| Compound | Symmetry | Case | Theory | Remark | Result |
|---|---|---|---|---|---|
| Ta3RhCo4Ir4 | P2/m | - | HSE06 | - | calculated electronic band gap 0.00 eV |
| LiGaCl3Br | P1 | - | DD-PBE0 | - | calculated direct gap Eg,dir 7.559 eV |
| In4Al3N2As5 | R3m | - | r2SCAN | - | E_form -0.28 eV atom⁻¹ |
| PdNb2Se6 | C2/m | - | r2SCAN+D3(BJ) | - | shortest Se–X distance (X in the first shell) 2.448 Å; longest center-to-vertex distance in the Se coordination polyhedron 2.738 Å |
| monoclinic LaTaO4 | P2_1/c | - | optB88-vdW | doubtful: it includes the strain energy of another functional's geometry | E_form -3.57 eV atom⁻¹ |
| Hf3TiRh4As4 | Pm | - | r2SCAN | - | E_form -1.03 eV atom⁻¹ |
| ε-Fe2N-type W2C | - | - | PBEsol | doubtful: two programs disagree under PBEsol | spectral reflectance at 589 nm 48.30 %; k at 589 nm 2.654; k at 193 nm 2.130 |
| MgLa2Te4 | R-3m | - | HSE06+D3(BJ) | - | calculated electronic band gap 1.89 eV |
| Al6NP4As | P3m1 | - | TM | - | hole eff. mass (directional harmonic avg.) 0.362 m0 |
| Cd3Mg4SSe6 | Cm | - | r2SCAN | - | calculated electronic band gap 2.12 eV |
| alpha-Mg2V2O7 | P2_1/c | -3% [010] uniaxial strain, lateral dimensions fixed | r2SCAN | - | total energy per atom referenced to zero strain 6.164 meV/atom; uniaxial normal stress (compression negative) -5.705 GPa |
| Hf2AuNiCu2In2 | P-4m2 | - | HSE06 | - | lowest zone-centre optic mode frequency (negative when imaginary) 55.12 cm^-1 |